First-principles data

## Si(100)-(2×1):Cl with one Cl per dimer atom, bis(ethylbenzene)molybdenum adsorbed, supercell area 1.18 nm², p_gas = 10 Pa
transition-state theory on HSE06-D3(BJ)//r²SCAN+rVV10 results
remark: not checked against measurements; a structure isn't fully relaxed; an electron probably moves on adsorption; its electronic state is in doubt
log10 θ_mol,eq (fractional, non-reactive) at 250 °C: -5.0